DFT results

zero-bias MIM junction of FE ZrO2(111) (Pca2_1) with Ru(0001) on both sides, 6 cation planes thick, hcp Ru strained to fit the film, abrupt single-domain model, polarization counted from cubic fluorite, with 1/2 N added for each outermost cation at its top interface, polarized toward the top interface / r2SCAN+rVV10 (remark: not checked against measurements) / out-of-plane polarisation at the film centre normalised to the bulk value: 121 %
SiI2* dissociation to SiI* + I* on the Ti5Si3(0001) surface exposing both Si and Ti / rev-vdW-DF2 (remark: not checked against measurements; the program warned about an electronic state) / reaction energy relative to isolated adsorbed species, without coadsorbate interactions: -0.95 eV
CuAu-I ordered In0.5Ga0.5As, Si-for-In substitution next to an In vacancy defect, In and Ga in alternate (001) planes (the real alloy is mostly random), charge -1, Cs symmetry, atom: the defect's Si, with 4 As as neighbours / r2SCAN (remark: a nearby empty level may soften the modes too much) / on-site force constant along the stiffest axis (all other atoms fixed): 11.4 eV/Å² / on-site IFC (intermediate axis, other atoms fixed): 10.1 eV/Å² / smallest eigenvalue of the on-site force-constant matrix with all other atoms held fixed: 9.78 eV/Å²
monoclinic ZrO2 (space group P21/c), C on O's site next to Ca on Zr's site, charge -1, spin 1/2, on the O site with 3 Zr at a mean 2.09 Å, about C1 symmetry, nucleus: Zr with 7 O at 2.05 to 2.27 Å, 3.13 Å from the atom with the most spin / PBEsol on HSE06 geometries (remark: the isotropic part is numerically unsure by about 3 MHz; the isotropic part lacks core polarization) / isotropic component of the ⁹¹Zr hyperfine tensor: -18.3 MHz